Calculated properties

| Compound | Symmetry | System | Theory | Result |
|---|---|---|---|---|
| wurtzite ZnSe | P63mc | +2% biaxial strain in the (0001) plane, other dimensions held | PBEsol | average nearest-neighbor distance ⟨d_NN⟩ 2.464 Å; min. Zn–1NN distance 2.464 Å; longest center-to-vertex distance in the Zn coordination polyhedron 2.473 Å |
| orthorhombic Ni5CuAl6 | #65 | applied [001]–[100] shear of +3.6% | PBEsol | average nearest-neighbor distance ⟨d_NN⟩ 2.444 Å; min. Cu–1NN distance 2.464 Å; longest center-to-vertex distance in the Cu coordination polyhedron 2.547 Å |